DFT-r2SCAN predicts that a (110) film of CrMnIrSi (about 8 Å thick, with Nb for the outermost Cr) (remark: doubtful) has a workfunction of 4.54 eV. DFT-HSE06 predicts that an Al atom occupying a Zn lattice site (AlZn) in Zn₂MnPN₄ (space group Fmm2) (1 out of 8) has a computed largest Eg near the Fermi energy of 1.907 eV and a computed HOMO-LUMO gap of 0.000 eV. MACE-MPA-0 (machine-learned potential) predicts that a P atom occupying a Si lattice site (PSi) (site 1 of 2) in CsSiTe₃ (space group Cc) (1 out of 8) has a substitution energy E_sub of 0.87 eV. r2SCAN+SOC gives ScZrPd₄Ga₂ (space group P6̄m2) a DOS near EF (about ±0.4 eV) of 0.537 states/eV per atom.